diamond cubic Si (Fd-3m), Pt on Si's site next to Zn on Si's site, charge -1, spin 1/2, about Cs symmetry, nucleus: Si with 4 Si at 2.35 to 2.36 Å, 5.9 Å from the atom with the most spin, mean of 2 alike by DD-PBE0 on HSE06 geometries (remark: sensitive to the k-mesh; the isotropic part lacks core polarization) => ²⁹Si a_iso -24.4 MHz, A_dip(²⁹Si) (A∥ = A_iso + 2A_dip) -3.47 MHz
wurtzite ZnO (P63mc), Ag on Zn's site next to Na on Zn's site, charge -1, spin 1/2, about Cs symmetry, nucleus: Na with 4 O at 2.17 to 2.25 Å, part of the defect, 2.96 Å from the atom with the most spin by r²SCAN on HSE06 geometries (remark: sensitive to the k-mesh) => sodium-23 electric quadrupole coupling constant eQV_zz/h 1.49 MHz, spin-up minus spin-down electron count in the atom's Voronoi cell 0.003 electrons
a-InGaZnO (In:Ga:Zn = 4:1:1), In atom (bonded to 5 O; 3.45 Å from the defect) at interstitial H (charge -1; as H on metal; nearest metals Ga at 1.6 Å, Zn at 1.8 Å, In at 2.5 Å, Zn at 2.7 Å and Ga at 3.1 Å) by HSE06 on r²SCAN geometries (remark: such values missed their lab check, which had only other elements; a learned potential made the glass; usually not the lowest form at this charge; includes a lasting rearrangement of the glass; the sign means little, as η is near 1) => ¹¹⁵In C_Q 194 MHz
RuF5(a) → RuF4(a) + F(a) on the Ru(0001) surface with a preadsorbed fluorine density of 11.8 atoms/nm², A = 1.02 nm² by rev-vdW-DF2 (remark: the barrier may be too high, as the path starts above the reactants' lowest state) => r(Ru···F) of the scissile bond in the transition structure 2.38 Å, rigid-slab imaginary frequency at the first-order saddle point, given as a positive number 142 cm-1, total net Bader charge of the adsorbed species in the TS geometry -0.88 e, zero-point energy contribution to the forward activation barrier -0.05 eV
freestanding 1T-HfS2 monolayer with one Si adatom by rev-vdW-DF2 (remark: depends on the cell's size; a carrier spreads over the cell; not checked against measurements) => formation energy when neutral (from diamond-structure Si) 1.90 eV
zinc- and hafnium-codoped wurtzite AlN, with 8.33% and 8.33% of cation sites occupied, respectively, (0001) epitaxial film, biaxial strain of +3%, alloy modelled by one Al40Zn4Hf4N48 SQS, spatially uniform P reversal passing through hexagonal BN-like layers by r²SCAN (remark: not checked against measurements) => polarisation switching barrier 178.1 meV per formula unit, ΔE(reversed − initial), same dopant site occupancy -1.1 meV per formula unit, half of the polarisation reversal 2P_s along the c-axis 110.3 μC/cm²
an extra Li atom in amorphous Cu50Ta50, relaxed from the largest voids, mean over sites by PBEsol on r²SCAN geometries (remark: the same calculation in r2SCAN missed its lab check; a learned potential made the glass; single hops understate the barrier to diffusion) => Em of the easiest single hop 0.91 eV
intermetallic Ru2Al3 (I4/mmm, no. 139), point defect Re_Al, lowest-energy inequivalent site, rich limits bounded by the elemental phases or spontaneous vacancy formation, competing compounds not considered by RPBE on r²SCAN geometries (remark: not checked against measurements) => solution energy of Re under Ru-rich conditions, relative to bulk Re 0.61 eV, solution energy of Re under Al-rich conditions, relative to bulk Re 1.73 eV
o-HfO2 (Pca2_1, no. 29), (Al_Hf–H_i) defect complex, charge -1, spin 1/2, about C1 symmetry, nucleus: Al with 6 O at 1.87 to 2.04 Å, part of the defect, 3.9 Å from the atom with the most spin by PBEsol on HSE06 geometries (remark: this charge is never the stable one; the electron may be partly the host's own; the isotropic part lacks core polarization) => ²⁷Al Fermi contact coupling A_iso 0.24 MHz, b(²⁷Al) = (A∥ − A_iso)/2 0.32 MHz
amorphous In-Ga oxide (In:Ga = 1:5), O atom (bonded to 1 In and 2 Ga; 2.55 Å from the defect) at an O vacancy with one H 2.2 Å away (charge -1; as H on metal; the missing O was bonded to 3 Ga; the metals nearest to the vacant site are Ga at 1.5 Å, Ga at 1.6 Å, Ga at 2.2 Å, In at 3.2 Å and Ga at 3.4 Å) by LAK on r²SCAN geometries (remark: such values missed their lab check; a learned potential made the glass; metals trap two of the electrons, and in HSE06 such forms are almost never as stable as charge +1) => ¹⁷O NMR quadrupolar coupling parameter C_Q 4.45 MHz
alpha-Al2O3 (R-3c), C on O's site next to Si on Al's site, charge +1, spin 1, about C1 symmetry, nucleus: Al with 5 O at 1.84 to 1.98 Å and 1 C at 2.00 Å, 2.0 Å from the atom with the most spin by PBEsol on HSE06 geometries => ²⁷Al quadrupolar coupling constant -5.32 MHz, spin-up minus spin-down electron count in the atom's Voronoi cell 0.047 electrons
fluorinated anatase TiO2(101), with 5.2 terminal F and 5.2 bridging F per nm², intact adsorbed HCOOH, adsorbate coverage of 0.86 per nm² by r²SCAN on r²SCAN+rVV10 geometries => change in the vacuum energy level from the adsorbate-free to the adsorbate-covered surface -0.72 eV
non-crystalline Ga-Zn oxide of metal composition Ga:Zn = 2:1, O atom (bonded to 1 Ga and 2 Zn; 3.95 Å from the defect) at interstitial H (charge +1; as a hydroxyl; nearest metals Ga at 2.3 Å, Zn at 2.6 Å, Zn at 2.6 Å, Ga at 3.1 Å and Zn at 3.1 Å) by r²SCAN (remark: such values missed their lab check; a learned potential made the glass) => ¹⁷O NMR quadrupolar coupling parameter C_Q 6.12 MHz, EFG asymmetry parameter η 0.37
clean Si0.5Ge0.5(100)-p(2×2) with buckled dimers, As atom (bonded to 3 H, and to Si of the surface) of intact adsorbed AsH3, adsorbate coverage of 0.82 per nm² by r²SCAN ΔSCF on r²SCAN+rVV10 geometries (remark: its lab check passed, but had no case like this; one random arrangement of the alloy; its calibration, in a metal, may not carry over; at best metastable, as a reacted form is lower) => As 3d5/2 binding energy (referenced to the vacuum level of the adsorbate-free surface, calibrated to one measured line) 48.49 eV
antipolar orthorhombic (Pbca) HfO2 with Ba on 6.25% of the cation sites and compensating vacancies on 3.12% of the O sites, clamped to the polar phase's (001) plane at +2% biaxial strain, in its own lowest orientation, one quasi-random Hf30Ba2O62 cell by r²SCAN+rVV10 => crystal volume per cation-sublattice site 33.98 Å³, (σxx + σyy)/2 with z along the plane normal, tensile positive 4.5 GPa
single Zn atom adsorbed on Mo(211) by GGA-PBEsol (remark: the same calculation in r2SCAN+rVV10 missed its lab check on barriers) => lowest-barrier direction's hop activation energy 0.320 eV, Ea for hopping along the second-fastest diffusion direction 1.079 eV, exchange diffusion barrier with a surface atom 1.607 eV